{"compound": "Sr2AgSbO6", "space_group": "P21/c", "system": "at 300 K", "method": "r²SCAN", "median free path of the heat carriers [nm]": 25, "median phonon group velocity (heat-carrying modes) [km s⁻¹]": 2.7, "median relaxation time of heat-carrying phonons [ps]": 7.6}
{"compound": "SrAl2(P2O7)2", "space_group": "P-1", "system": "at 600 K", "method": "r²SCAN", "median free path of the heat carriers [nm]": 2.5, "median phonon group velocity (heat-carrying modes) [km s⁻¹]": 2.6, "median relaxation time of heat-carrying phonons [ps]": 1.1}
{"compound": "YbNbO4", "space_group": "C2/c", "system": "at 600 K", "method": "r²SCAN", "median free path of the heat carriers [nm]": 8.6, "median phonon group velocity (heat-carrying modes) [km s⁻¹]": 2.8, "median relaxation time of heat-carrying phonons [ps]": 2.7}
{"compound": "AgCuHgSiSe4", "space_group": "I-4", "system": "at 300 K", "method": "r²SCAN", "median free path of the heat carriers [nm]": 20, "median phonon group velocity (heat-carrying modes) [km s⁻¹]": 1.4, "median relaxation time of heat-carrying phonons [ps]": 12}
{"compound": "monoclinic Sr2ScSbO6", "system": "at 300 K", "method": "r²SCAN", "median free path of the heat carriers [nm]": 18, "median phonon group velocity (heat-carrying modes) [km s⁻¹]": 3.1, "median relaxation time of heat-carrying phonons [ps]": 5.4}
{"compound": "AgAlCr4S8", "space_group": "F-43m", "system": "at 300 K", "method": "r²SCAN", "median free path of the heat carriers [nm]": 120, "median phonon group velocity (heat-carrying modes) [km s⁻¹]": 2.9, "median relaxation time of heat-carrying phonons [ps]": 43}
{"compound": "MgTiRhGa", "space_group": "F-43m", "system": "at 600 K", "method": "r²SCAN", "median free path of the heat carriers [nm]": 11, "median phonon group velocity (heat-carrying modes) [km s⁻¹]": 2.9, "median relaxation time of heat-carrying phonons [ps]": 3.3}
{"compound": "NdPS", "space_group": "Pnma", "system": "at 600 K", "method": "r²SCAN", "median free path of the heat carriers [nm]": 18, "median phonon group velocity (heat-carrying modes) [km s⁻¹]": 2.6, "median relaxation time of heat-carrying phonons [ps]": 6.4}
{"compound": "BaTm2Se4", "space_group": "Pnma", "system": "at 600 K", "method": "r2SCAN+rVV10", "median free path of the heat carriers [nm]": 15, "median phonon group velocity (heat-carrying modes) [km s⁻¹]": 1.9, "median relaxation time of heat-carrying phonons [ps]": 7.0}
{"compound": "Al(SeO4)F", "space_group": "C2/c", "system": "at 600 K", "method": "r²SCAN", "median free path of the heat carriers [nm]": 4.5, "median phonon group velocity (heat-carrying modes) [km s⁻¹]": 3.1, "median relaxation time of heat-carrying phonons [ps]": 1.6}
{"compound": "LaZn3N3", "space_group": "P63/mmc", "system": "at 300 K", "method": "r²SCAN", "median free path of the heat carriers [nm]": 8.0, "median phonon group velocity (heat-carrying modes) [km s⁻¹]": 2.7, "median relaxation time of heat-carrying phonons [ps]": 3.2}
{"compound": "GaAlN2", "space_group": "I-42d", "system": "at 300 K", "method": "r²SCAN", "median free path of the heat carriers [nm]": 420, "median phonon group velocity (heat-carrying modes) [km s⁻¹]": 5.3, "median relaxation time of heat-carrying phonons [ps]": 76}
{"compound": "Ca3InN3", "space_group": "Cmcm", "system": "at 600 K", "method": "r²SCAN", "median free path of the heat carriers [nm]": 22, "median phonon group velocity (heat-carrying modes) [km s⁻¹]": 3.3, "median relaxation time of heat-carrying phonons [ps]": 4.9}
{"compound": "Dy3NiGaS7", "space_group": "P63", "system": "at 600 K", "method": "r²SCAN", "median free path of the heat carriers [nm]": 16, "median phonon group velocity (heat-carrying modes) [km s⁻¹]": 2.2, "median relaxation time of heat-carrying phonons [ps]": 7.2}
{"compound": "Sr2ScGaSe5", "space_group": "Cmc21", "system": "at 600 K", "method": "r2SCAN+rVV10", "median free path of the heat carriers [nm]": 9.7, "median phonon group velocity (heat-carrying modes) [km s⁻¹]": 2.0, "median relaxation time of heat-carrying phonons [ps]": 4.4}
{"compound": "Ba4SnP4", "space_group": "P42/nmc", "system": "at 300 K", "method": "r2SCAN+rVV10", "median free path of the heat carriers [nm]": 57, "median phonon group velocity (heat-carrying modes) [km s⁻¹]": 2.0, "median relaxation time of heat-carrying phonons [ps]": 25}
{"compound": "Ba4Te3Se", "space_group": "Pmmm", "system": "at 300 K", "method": "r2SCAN+rVV10", "median free path of the heat carriers [nm]": 27, "median phonon group velocity (heat-carrying modes) [km s⁻¹]": 1.6, "median relaxation time of heat-carrying phonons [ps]": 14}
{"compound": "MgIn2Te4", "space_group": "I-4", "system": "at 300 K", "method": "r2SCAN+rVV10", "median free path of the heat carriers [nm]": 62, "median phonon group velocity (heat-carrying modes) [km s⁻¹]": 1.5, "median relaxation time of heat-carrying phonons [ps]": 38}
{"compound": "BiIn2Se4I", "space_group": "Pnma", "system": "at 300 K", "method": "r2SCAN+rVV10", "median free path of the heat carriers [nm]": 11, "median phonon group velocity (heat-carrying modes) [km s⁻¹]": 1.2, "median relaxation time of heat-carrying phonons [ps]": 9.8}
{"compound": "FeGeOS", "space_group": "Pca21", "system": "at 300 K", "method": "r²SCAN", "median free path of the heat carriers [nm]": 19, "median phonon group velocity (heat-carrying modes) [km s⁻¹]": 1.9, "median relaxation time of heat-carrying phonons [ps]": 9.4}
{"compound": "2H-YCuO2", "space_group": "P63/mmc", "system": "at 600 K", "method": "r²SCAN", "median free path of the heat carriers [nm]": 76, "median phonon group velocity (heat-carrying modes) [km s⁻¹]": 3.3, "median relaxation time of heat-carrying phonons [ps]": 18}
{"compound": "HfZrC2", "space_group": "P4/mmm", "system": "at 300 K", "method": "r²SCAN", "median free path of the heat carriers [nm]": 74, "median phonon group velocity (heat-carrying modes) [km s⁻¹]": 3.3, "median relaxation time of heat-carrying phonons [ps]": 25}
{"compound": "Na3RhCl6 (sodium hexachlororhodate(III))", "space_group": "P-31c", "system": "at 300 K", "method": "r²SCAN", "median free path of the heat carriers [nm]": 16, "median phonon group velocity (heat-carrying modes) [km s⁻¹]": 1.7, "median relaxation time of heat-carrying phonons [ps]": 9.0}
{"compound": "Zr3Zn3N", "space_group": "Fd-3m", "system": "at 300 K", "method": "r²SCAN", "median free path of the heat carriers [nm]": 33, "median phonon group velocity (heat-carrying modes) [km s⁻¹]": 2.9, "median relaxation time of heat-carrying phonons [ps]": 12}
{"compound": "defect chalcopyrite cadmium thioaluminate", "system": "at 600 K", "method": "r²SCAN", "median free path of the heat carriers [nm]": 61, "median phonon group velocity (heat-carrying modes) [km s⁻¹]": 2.6, "median relaxation time of heat-carrying phonons [ps]": 23}
{"compound": "Zn(OH)2", "space_group": "P212121", "system": "at 300 K", "method": "r²SCAN", "median free path of the heat carriers [nm]": 60, "median phonon group velocity (heat-carrying modes) [km s⁻¹]": 2.2, "median relaxation time of heat-carrying phonons [ps]": 23}
{"compound": "La2TeS2", "space_group": "Immm", "system": "at 300 K", "method": "r2SCAN+rVV10", "median free path of the heat carriers [nm]": 15, "median phonon group velocity (heat-carrying modes) [km s⁻¹]": 2.0, "median relaxation time of heat-carrying phonons [ps]": 7.2}
{"compound": "RbLiZn2O3", "space_group": "P42/mnm", "system": "at 300 K", "method": "r²SCAN", "median free path of the heat carriers [nm]": 27, "median phonon group velocity (heat-carrying modes) [km s⁻¹]": 2.4, "median relaxation time of heat-carrying phonons [ps]": 10}
{"compound": "orthorhombic barium orthosilicate", "system": "at 300 K", "method": "r²SCAN", "median free path of the heat carriers [nm]": 8.6, "median phonon group velocity (heat-carrying modes) [km s⁻¹]": 2.2, "median relaxation time of heat-carrying phonons [ps]": 3.5}
{"compound": "LuGaO3", "space_group": "P63cm", "system": "at 600 K", "method": "r²SCAN", "median free path of the heat carriers [nm]": 56, "median phonon group velocity (heat-carrying modes) [km s⁻¹]": 3.0, "median relaxation time of heat-carrying phonons [ps]": 16}
{"compound": "X1-erbium monosilicate", "system": "at 300 K", "method": "r²SCAN", "median free path of the heat carriers [nm]": 21, "median phonon group velocity (heat-carrying modes) [km s⁻¹]": 2.7, "median relaxation time of heat-carrying phonons [ps]": 7.1}
{"compound": "Sr3YFeO6", "space_group": "R-3c", "system": "at 300 K", "method": "r2SCAN+U", "median free path of the heat carriers [nm]": 24, "median phonon group velocity (heat-carrying modes) [km s⁻¹]": 3.2, "median relaxation time of heat-carrying phonons [ps]": 6.6}